The (C_Si–V_Si) defect complex in 4H-silicon carbide (hexagonal–hexagonal Si site pair, spin magnetic moment per defect of 1 μB at charge +1 and 0 μB at charge 0) was studied in DFT (r2SCAN) (remark: the same atoms are lower as another defect; may be a broken-symmetry spin state; the spin is unsure), where its ΔQ in the one-dimensional configuration coordinate diagram (+1/0) equals 0.96 amu^½ Å and its maximum displacement of any atom between the q = +1 and q = 0 geometries equals 0.15 Å.

The (N_As–V_As) defect complex in cubic gallium arsenide (total magnetic moment 1 μB for q = 0 and 0 μB for q = -1, metastable configuration at q = 0) was studied in hybrid DFT (HSE06) (remark: one charge is never the lowest (negative U)), where its ΔQ in the one-dimensional configuration coordinate diagram (0/-1) equals 10.44 amu^½ Å and its maximum displacement of any atom between the q = 0 and q = -1 geometries equals 0.94 Å.

Al on Si's site next to a vacancy of O in α-quartz SiO2 in P3221 (net spin 0 μB at charge +1 and 1 μB at charge 0, in a metastable form at charge +1) was studied in hybrid DFT (HSE06) (remark: it has rearranged away from the named sites; one charge is never the lowest (negative U)), where its ΔQ in the one-dimensional configuration coordinate diagram (+1/0) equals 9.30 amu^½ Å and its maximum displacement of any atom between the q = +1 and q = 0 geometries equals 1.18 Å.

The (As_N–V_N) defect complex in wurtzite gallium nitride (total magnetic moment 1 μB for q = 0 and 0 μB for q = -1) was studied in DD-r²SCAN, where its ΔQ in the one-dimensional configuration coordinate diagram (0/-1) equals 2.67 amu^½ Å and its maximum displacement of any atom between the q = 0 and q = -1 geometries equals 0.17 Å.

Within hybrid DFT (HSE06), Hf on Al's site next to interstitial H in alpha-Al2O3 in R-3c (net spin 0 μB at charge 0 and 1 μB at charge -1) is found to have a ΔQ in the one-dimensional configuration coordinate diagram (0/-1) of 1.08 amu^½ Å and a maximum displacement of any atom between the q = 0 and q = -1 geometries of 0.10 Å.

Sr_Zr in monoclinic zirconium dioxide in P21/c (total magnetic moment 1 μB for q = +1 and 0 μB for q = 0) was studied in hybrid DFT (HSE06) (remark: the same atoms are lower as another defect), where its ΔQ in the one-dimensional configuration coordinate diagram (+1/0) equals 3.30 amu^½ Å and its maximum displacement of any atom between the q = +1 and q = 0 geometries equals 0.31 Å.

Within HISS, Sb_Hf in HZO (HfZrO4) in Pc (total magnetic moment 1 μB for q = -4 and 0 μB for q = -5) (remark: one charge is never the lowest (negative U); the same atoms are lower as another defect; an unsure charge correction) is found to have a ΔQ in the one-dimensional configuration coordinate diagram (-4/-5) of 5.22 amu^½ Å and a maximum displacement of any atom between the q = -4 and q = -5 geometries of 0.54 Å.

Within hybrid DFT (HSE06), Se on C's site in C in Fd-3m (net spin 0 μB at charge 0 and 1 μB at charge -1, in a metastable form at charge 0) is found to have a ΔQ in the one-dimensional configuration coordinate diagram (0/-1) of 0.66 amu^½ Å and a maximum displacement of any atom between the q = 0 and q = -1 geometries of 0.06 Å.

C on Si's site near the interface of SiO2 on the polar faces of 4H-SiC (5.2 Å into the amorphous SiO2 from interface 2, the C face, (000-1), of 4H-SiC against SiO2, at a site bonded to 4 O) was studied in hybrid DFT (HSE06) (remark: one site in one model; one charge is only metastable; not converged with the cell's size; this method missed its lab check; includes rebonding), where its ΔQ = (Σ m_i ΔR_i²)^½ between charge states 0 and -2 equals 16.2 amu^½ Å.